Computed values

- Ti6AuSn in Pm-3: r2SCAN average volume of titanium atoms by Bader partitioning 13.5 Å³, average volume of gold atoms by Bader partitioning 28.3 Å³, average volume of tin atoms by Bader partitioning 27.7 Å³
- TaNa3Se2S2 in Fmm2: r²SCAN+rVV10 average volume of sodium atoms by Bader partitioning 10.1 Å³, average volume of tantalum atoms by Bader partitioning 14.6 Å³, average volume of selenium atoms by Bader partitioning 39.8 Å³, average volume of sulfur atoms by Bader partitioning 33.9 Å³
- NpRaS3 in Pnma: r²SCAN+rVV10 average volume of radium atoms by Bader partitioning 31.5 Å³, average volume of neptunium atoms by Bader partitioning 18.7 Å³, average volume of sulfur atoms by Bader partitioning 30.8 Å³
- GaIn3Ag in Cmce: r2SCAN average volume of silver atoms by Bader partitioning 20.6 Å³, average volume of indium atoms by Bader partitioning 24.2 Å³, average volume of gallium atoms by Bader partitioning 22.1 Å³
- PrP3O9 in C222_1: r2SCAN average volume of praseodymium atoms by Bader partitioning 16.9 Å³, average volume of phosphorus atoms by Bader partitioning 2.9 Å³, average volume of oxygen atoms by Bader partitioning 16.5 Å³
- Zn2Au8Cr in C2/m: r2SCAN average volume of chromium atoms by Bader partitioning 11.3 Å³, average volume of gold atoms by Bader partitioning 18.7 Å³, average volume of zinc atoms by Bader partitioning 11.2 Å³
- Al2LaSr2O7 in I4/mmm: r2SCAN average volume of strontium atoms by Bader partitioning 15.9 Å³, average volume of lanthanum atoms by Bader partitioning 16.3 Å³, average volume of aluminum atoms by Bader partitioning 3.1 Å³, average volume of oxygen atoms by Bader partitioning 12.8 Å³
- CuMg4Y in Pmma: r2SCAN average volume of yttrium atoms by Bader partitioning 22.1 Å³, average volume of magnesium atoms by Bader partitioning 14.6 Å³, average volume of copper atoms by Bader partitioning 47.4 Å³
- Pd2Pt4Cu3 in P3m1: r2SCAN average volume of palladium atoms by Bader partitioning 15.2 Å³, average volume of platinum atoms by Bader partitioning 16.3 Å³, average volume of copper atoms by Bader partitioning 11.0 Å³
- Al2Au7Ag2 in Imm2: r2SCAN average volume of silver atoms by Bader partitioning 16.3 Å³, average volume of gold atoms by Bader partitioning 20.6 Å³, average volume of aluminum atoms by Bader partitioning 6.8 Å³
- Np3LaK4O12 in C2/m: r²SCAN+U average volume of potassium atoms by Bader partitioning 18.8 Å³, average volume of lanthanum atoms by Bader partitioning 18.3 Å³, average volume of neptunium atoms by Bader partitioning 14.5 Å³, average volume of oxygen atoms by Bader partitioning 15.6 Å³
- Sn2CaBaCl8 in P-1: r²SCAN+rVV10 average volume of barium atoms by Bader partitioning 28.1 Å³, average volume of calcium atoms by Bader partitioning 13.5 Å³, average volume of tin atoms by Bader partitioning 25.0 Å³, average volume of chlorine atoms by Bader partitioning 33.9 Å³
- FrRb4Au5 in P4/mmm: r2SCAN average volume of francium atoms by Bader partitioning 38.4 Å³, average volume of rubidium atoms by Bader partitioning 27.2 Å³, average volume of gold atoms by Bader partitioning 41.8 Å³
- SnCu2P in Pmmn: r2SCAN average volume of copper atoms by Bader partitioning 12.4 Å³, average volume of tin atoms by Bader partitioning 22.2 Å³, average volume of phosphorus atoms by Bader partitioning 18.1 Å³
- Tl3Mn2PaTe6 in C2/m: r²SCAN+rVV10 average volume of thallium atoms by Bader partitioning 31.4 Å³, average volume of manganese atoms by Bader partitioning 14.4 Å³, average volume of protactinium atoms by Bader partitioning 22.1 Å³, average volume of tellurium atoms by Bader partitioning 38.7 Å³
- La2Rh3IrAs4 in P-4m2: r2SCAN average volume of lanthanum atoms by Bader partitioning 20.5 Å³, average volume of rhodium atoms by Bader partitioning 18.1 Å³, average volume of iridium atoms by Bader partitioning 21.0 Å³, average volume of arsenic atoms by Bader partitioning 17.4 Å³
- Al3AuCo2 in P4/mmm: r2SCAN average volume of cobalt atoms by Bader partitioning 18.6 Å³, average volume of gold atoms by Bader partitioning 22.9 Å³, average volume of aluminum atoms by Bader partitioning 6.0 Å³
- IrBiBr6 in C2: r²SCAN+rVV10 average volume of bismuth atoms by Bader partitioning 22.2 Å³, average volume of iridium atoms by Bader partitioning 16.5 Å³, average volume of bromine atoms by Bader partitioning 34.7 Å³
- Rb2PaWO6 in Fm-3m: r2SCAN average volume of rubidium atoms by Bader partitioning 20.4 Å³, average volume of protactinium atoms by Bader partitioning 15.9 Å³, average volume of tungsten atoms by Bader partitioning 9.5 Å³, average volume of oxygen atoms by Bader partitioning 13.4 Å³
- Sc3Hf3FeTe2 in Amm2: r2SCAN average volume of scandium atoms by Bader partitioning 12.8 Å³, average volume of hafnium atoms by Bader partitioning 20.8 Å³, average volume of iron atoms by Bader partitioning 23.5 Å³, average volume of tellurium atoms by Bader partitioning 33.4 Å³
- UCaTl2Te4 in P2/m: r²SCAN+rVV10 average volume of thallium atoms by Bader partitioning 32.3 Å³, average volume of calcium atoms by Bader partitioning 14.8 Å³, average volume of uranium atoms by Bader partitioning 23.3 Å³, average volume of tellurium atoms by Bader partitioning 44.1 Å³
- PtBi4 in C2/c: r²SCAN+rVV10 average volume of platinum atoms by Bader partitioning 24.8 Å³, average volume of bismuth atoms by Bader partitioning 32.0 Å³
- CuLa2Ca in P4mm: r2SCAN average volume of calcium atoms by Bader partitioning 18.5 Å³, average volume of lanthanum atoms by Bader partitioning 37.3 Å³, average volume of copper atoms by Bader partitioning 31.1 Å³
- CdCuAg2Cl6 in P1: r²SCAN+U average volume of silver atoms by Bader partitioning 20.7 Å³, average volume of copper atoms by Bader partitioning 11.3 Å³, average volume of cadmium atoms by Bader partitioning 16.2 Å³, average volume of chlorine atoms by Bader partitioning 26.3 Å³